First-principles data

We ran HISS on the (100) surface of TiMo (Pmmn) (4.4 Å film) (remark: doubtful: it includes the strain energy of another functional's geometry) and found that its surface energy σ is 2.58 J/m^2.
We ran DFT (LDA) on the Cl4K2O2Os (101) surface (I4/mmm, tetragonal) (10.8 Å film) and found that its ionization potential is 6.05 eV.
We ran DFT-PBEsol on the (11-20) surface of CaAlAsO (P63mc) (5.8 Å film) and found that its CBM depth below vacuum is 2.98 eV.
We ran DFT (LDA) on a (100)-oriented surface of tantalum niobium oxide (Ta2NbO6) (P42/mnm, tetragonal) (9.9 Å film) and found that its ionization potential is 5.27 eV.
We ran PBEsol+D4 on an arsenic-on-sulfur substitution (As_S) in Be2SSe (P-4m2, tetragonal) (6.25% As) and found that its cell spin magnetic moment is 0.902 μ_B and its largest atomic spin magnetic moment is 0.203 μ_B.
When a scandium-on-cobalt substitution (Sc_Co) in B2 CoFe (6.25% Sc) is calculated with PBEsol+DMFT, the long-time d-shell moment in the paramagnet (maximum over sites) is 2.396 μ_B and the largest equal-time local magnetic moment of any d shell is 2.669 μ_B.
We ran DFT (LDA) on Br5IIn2K2 (P1, triclinic) and found that its direction-averaged hole mass mh (harmonic mean) is 0.972 m0.
We ran revTPSS on a (100)-oriented surface of potassium thallium vanadium selenide (K2TlVSe4) (I-42m, tetragonal) (7.8 Å film) (remark: doubtful: it includes the strain energy of another functional's geometry) and found that its surface energy σ is 0.16 J/m^2.
We ran DFT (r2SCAN) on the (100) surface of TaCo4Al3 (I4/mmm) (8.2 Å film) and found that its average nearest-neighbor distance is 2.462 Å, its vertical distance between the film's topmost and bottommost nuclei is 6.201 Å and its minimum distance between any two atoms is 2.406 Å.
When gallium orthovanadate (GaVO4) (C2/m, monoclinic) is calculated with DFT (r2SCAN), the E_form is -2.31 eV per atom.
We ran DFT-PBEsol on a (11-20)-oriented surface of RuCo2Ni2Al5 intermetallic (Cm, monoclinic) (4.1 Å film) and found that its E_vac − EF is 4.79 eV.
When Sr2PdAg (Fm-3m) is calculated with PET-MAD-S 1.6 (machine-learned potential), the frequency of the lowest Γ-point optical mode (negative values denote imaginary frequencies) is 55.55 cm⁻¹.
When a neutral Sn interstitial in Mg4GaSn3 (P4/mmm) (32-atom cell, from the pure elements) is calculated with DFT-PBEsol, the formation enthalpy is 0.68 eV.
When a film with its surfaces parallel to the (010) planes of barium strontium iron oxide (BaSr2FeO5) (about 12 Å thick (on the ordered crystal's own axes), with S for the outermost O) is calculated with DFT-PBEsol (remark: doubtful), the E_vac − EF is 3.73 eV.
We ran DFT (r2SCAN) on a (11-20)-oriented surface of tantalum aluminum carbide (Ta2AlC) (R3m, rhombohedral) (4.6 Å film) and found that its E_vac − EF is 3.85 eV.
When a neutral vacant sulfur site (Va_S) (site 1 of 7) in NbS7TeW3 (P3m1, trigonal) (36-atom cell) is calculated with rVV10, the electronic DOS in a window of about ±0.4 eV centered on the Fermi energy is 0.271 states/eV per atom.
When C3MoSi3Ti8 (Cmcm, orthorhombic) (far pair) is calculated with DFT-PBEsol, the electronic DOS in a window of about ±0.4 eV centered on the Fermi energy is 0.558 states/eV per atom and the defect pairing energy (negative when pairing is favourable) is 0.162 eV.
When a (010) film of Ni5Si (about 11 Å thick, with Pt for the outermost Ni) is calculated with DFT-PBEsol, the average nearest-neighbor distance is 2.390 Å, the thickness excluding van der Waals radii is 10.34 Å and the substituent–host nearest-neighbor distance in the film is 2.422 Å.
When the neutral hydrogen interstitial (H_i) in niobium tungsten molybdenum silicide (Nb2WMoSi8) (Cmm2, orthorhombic) (36-atom cell, from the pure elements) is calculated with hybrid DFT (HSE06) (remark: doubtful: it includes the strain energy of another functional's geometry), the formation enthalpy is 0.42 eV.
When a (11-20)-oriented surface of SrCuBi intermetallic (R3m, rhombohedral) (4.6 Å film) is calculated with r2SCAN+SOC, the CBM depth below vacuum is 2.35 eV.
We ran DFT-PBEsol on silver tin selenide (Ag5SnSe6) (C2/m, monoclinic) and found that its E_form is -0.13 eV per atom.
When a (111)-oriented surface of nickel arsenide (Ni2As) (Fm-3m, cubic) (6.2 Å film) is calculated with HSEsol, the theoretical Eg is 0.00 eV.
We ran DFT-PBEsol on the (100) surface of Ni7Al (I4/mmm) (7.0 Å film) and found that its surface energy σ is 2.63 J/m^2.
We ran HSE12s on the (001) surface of Na2Cu2ZrS4 (C2/m) (19.5 Å film) (remark: doubtful: the run may have ended in a false, metastable or unconverged electronic or spin state) and found that its CBM depth below vacuum is 2.49 eV.
When the neutral neon interstitial (Ne_i) in potassium thallium selenide (KTlSe2) (I4/mcm, tetragonal) (32-atom cell) is calculated with hybrid DFT (HSE06), the theoretical max. energy gap near EF is 1.834 eV and the theoretical energy gap between occupied and unoccupied states is 1.834 eV.
We ran SOGGA11 on AsO6PSc2 (R3m, rhombohedral) and found that its average high-frequency dielectric constant is 3.505, its static refractive index n(0) averaged over directions is 1.872 and its birefringence (ne − no) is -0.145.
We ran mBEEF on a (110)-oriented surface of HfCrRuAl intermetallic (F-43m, cubic) (19.8 Å film) (remark: doubtful: it includes the strain energy of another functional's geometry) and found that its surface energy σ is 2.37 J/m^2.
We ran PET-OMat-S (machine-learned potential) on a ruthenium-on-germanium substitution (Ru_Ge) in scandium germanide (Sc5Ge3) (P63/mcm, hexagonal) (1 in 12) and found that its substitution energy E_sub is 1.42 eV.
We ran HISS on CaMgCu intermetallic (P21/c, monoclinic) and found that its electronic DOS in a window of about ±0.4 eV centered on the Fermi energy is 0.455 states/eV per atom.
When a neutral oxygen self-interstitial (O_i) in barium scandium iron oxide (Ba2ScFeO6) (Fm-3m, cubic) (40-atom cell, from the pure elements) is calculated with N12 (remark: not the ground state; doubtful: it includes the strain energy of another functional's geometry), the formation enthalpy is 1.46 eV.
When the (101) surface of Nb5S4 (I4/m) (12.5 Å film) is calculated with hybrid DFT (HSE06), the theoretical Eg is 0.00 eV.
When TiNb4Mo5 intermetallic (P4/mmm, tetragonal) is calculated with DFT (r2SCAN), the a is 3.210 Å, the lattice parameter c is 16.01 Å, the crystallographic density Dx is 9.056 g/cm³, the average nearest-neighbor distance is 2.775 Å and the minimum distance between any two atoms is 2.766 Å.